Calculated properties

Compound & Symmetry & measured & Theory & Result \\
\hline
magnesium bismuth antimonide (Mg3BiSb) & No. 156 & - & r2SCAN & density 4.96 g/cm³; energy above competing phases 16 meV/atom; cohesive energy 2.40 eV/atom \\
wolframite-type FeWO4 & - & density = 7.51 g/cm³ (ferberite, 298 K) & r2SCAN+rVV10 & density 7.70 g/cm³; energy above competing phases -20 meV/atom; cohesive energy 6.19 eV/atom \\
Hf2BBi & P63/mmc & - & r2SCAN+rVV10 & density 12.61 g/cm³; energy above competing phases -14 meV/atom; cohesive energy 6.14 eV/atom; states at Fermi level 0.47 per eV per atom \\
Ce3Te4 & I-43d & - & r2SCAN & density 6.81 g/cm³; energy above competing phases -6 meV/atom; cohesive energy 4.77 eV/atom; states at Fermi level 1.21 per eV per atom \\
Rh-In compound Rh5In7 & No. 107 & - & r2SCAN & density 9.27 g/cm³; energy above competing phases 105 meV/atom; cohesive energy 4.05 eV/atom; states at Fermi level 0.61 per eV per atom \\
barium lead magnesium oxide (Ba3Pb2MgO8) & No. 6 & - & r2SCAN & density 6.95 g/cm³; energy above competing phases 138 meV/atom; cohesive energy 4.64 eV/atom \\
strontium lutetium oxide (Sr26LuO27) & No. 225 & - & r2SCAN0 & density 5.30 g/cm³; energy above competing phases 26 meV/atom \\
Lu-Rh-Cd compound Lu3Rh2Cd & No. 123 & - & r2SCAN+rVV10 & density 11.61 g/cm³; cohesive energy 5.25 eV/atom; states at Fermi level 0.479 per eV per atom \\
Pb7Ti8SiO24 & Cm & - & r2SCAN & density 7.06 g/cm³; energy above competing phases 111 meV/atom; cohesive energy 5.78 eV/atom \\
molybdenum chromium carbide (MoCrC) & No. 14 & - & PBEsol & density 8.11 g/cm³; energy above competing phases 47 meV/atom; states at Fermi level 0.74 per eV per atom \\
Sc6Te2Se & C2/m & - & r2SCAN & density 4.89 g/cm³; energy above competing phases 28 meV/atom; cohesive energy 4.47 eV/atom; states at Fermi level 0.59 per eV per atom \\
Ag2MgSiS4 & I-42m & - & r2SCAN+rVV10 & density 3.85 g/cm³; energy above competing phases 42 meV/atom; cohesive energy 3.91 eV/atom \\